Simulation summary

We ran SevenNet-0 (machine-learned potential) on BaSrTe₂O₈ in P3̄m1 and found that its bulk modulus is 39 GPa.
We ran PET-MAD-S 1.6 (machine-learned potential) on intermetallic Rh₄AuMg₃ in I4/mmm and found that its bulk modulus is 146 GPa.